First-principles data

SrCoAl4 (Pmma) | isotropic Eliashberg theory in r2SCAN | superconducting temperature by isotropic Eliashberg theory 0.0 K
LaHo2S4 (Cmcm) | DFT (r2SCAN) | formation energy -2.45 eV/atom